Simulation summary

With HSE06 hybrid DFT, we obtain for a F atom occupying an O lattice site paired with a F atom occupying an O lattice site in monoclinic hafnia (lowest-energy configuration for each charge state) (remark: not checked against measurements) a (−/0) thermodynamic transition level above the valence band edge of 5.49 eV, a pressure coefficient of the (0/-1) transition level relative to the valence band maximum of 10 meV/GPa and a d(E_C − E_T)/dp, 0/-1 level of -9 meV/GPa.